Computed values

formula	symmetry	case	method	remark	result
Cu2 Fe1 Se4 Si1	Fmm2, #42	-	DFT-r2SCAN	-	largest spin moment on one atom 3.364 μB
SrRhCoO6	P312	neutral Rh interstitial, 27-atom cell	DFT-PBEsol	-	density of states within about 0.4 eV of the Fermi level 0.631 states/eV per atom; spin polarisation near the Fermi level -13.47 %; net spin moment of the cell 2.501 μB; largest spin moment on one atom 0.418 μB
arsenopyrite-type FeAsSe (100)	-	slab thickness = 10.7 Å	r2SCAN+rVV10	-	ionization potential 5.11 eV
ordered Ba0.5Sr0.5Ag4Zn	P-6m2, #187	-	DFT-HSE06	-	bulk modulus 56 GPa
Al2 In1 P1 Sb2 (11-20)	P3m1, #156	slab thickness = 10.7 Å	DFT-PBEsol	-	calculated smallest direct gap 0.825 eV
Cl6 Pu1 Rb2	P-3m1, #164	Bi_Pu, 25% Bi substitution	DFT-PBEsol	-	net spin moment of the cell 11 μB; largest spin moment on one atom 3.748 μB
Ag2 Cu7 (110)	Immm, #71	slab thickness = 8.4 Å	EAM (force field)	-	surface energy 1.12 J/m²
As1 Ni5 Si1	P4/mmm, #123	Ga_As, 1 in every 4 substituted	DFT-r2SCAN	-	density of states within about 0.4 eV of the Fermi level 0.412 states/eV per atom
CrCu8	I4/mmm	-	DFT-HSE06	doubtful: it includes the strain energy of another functional's geometry	energy of formation 0.06 eV per atom
AlInV2O8	C2/m	-	DD-r2SCANH	-	calculated band gap 5.64 eV
LaRh2P2	Fmmm	Te substituting for P (4-fold site), 1 in 12	r2SCAN+SOC	doubtful: it includes the strain energy of another functional's geometry	substitution energy 2.11 eV
Ir2 Ni1 W3	Amm2, #38	-	DFT-r2SCAN	-	calculated band gap 0.00 eV
Cr3 Ru1	P4/mmm, #123	-	DFT-PBEsol	-	bulk modulus 277 GPa
Rh4CoNi4	I4/mmm	-	DFT (LDA)	doubtful: it includes the strain energy of another functional's geometry	energy of formation 0.06 eV per atom
orthorhombic lanthanum tantalate (110)	-	slab thickness = 3.8 Å	DFT-HSE06	-	electron affinity 1.30 eV
Mo2 Nb2 V3 (0001)	R-3m, #166	slab thickness = 12.5 Å	SevenNet-0 (machine-learned potential)	-	surface energy 3.00 J/m²
Y3As2Bi	P-3m1	-	r2SCAN+SOC	doubtful: it includes the strain energy of another functional's geometry	energy of formation -1.58 eV per atom
Co1 Zn4 Zr1	Pmma, #51	V_Co^{×}, 24 atoms per supercell	MS-PBEl	-	density of states within about 0.4 eV of the Fermi level 0.522 states/eV per atom
Tl2HSI	P4mm	As substituting for S, 1 in 6	WC	doubtful: the moment doesn't fit the electron count, so bands are partly filled on this k-mesh	net spin moment of the cell 0.598 μB; largest spin moment on one atom 0.028 μB
Cu1 V9 (010)	Cmmm, #65	slab thickness = 4.0 Å	DFT-r2SCAN	-	surface energy 2.51 J/m²
Ca1 Ga2 Ru1	Pnma, #62	-	DFT-PBEsol	-	density of states within about 0.4 eV of the Fermi level 0.509 states/eV per atom; shear modulus (Hill average) 34.42 GPa; Young's modulus (Hill average) 92.32 GPa; Poisson's ratio (Hill average) 0.341; longitudinal speed of sound in a polycrystal 4.754 km/s; transverse speed of sound in a polycrystal 2.335 km/s
C2 Si1 Ti1	P3m1, #156	B_Si, 1 in every 9 substituted	AM05	doubtful: it includes the strain energy of another functional's geometry	substitution energy 3.02 eV
rock-salt indium monotelluride	-	I_Te, 1 in every 16 substituted	DFT-PBEsol	doubtful	substitution energy 0.01 eV
C1 Nb1 Sn1 V1	P-6m2, #187	-	DFT-PBEsol	-	density of states within about 0.2 eV of the Fermi level 0.569 states/eV per atom; shear modulus (Hill average) 89.52 GPa; Young's modulus (Hill average) 228.9 GPa; elastic constant C11 281.0 GPa; elastic constant C12 110.9 GPa; elastic constant C13 122.2 GPa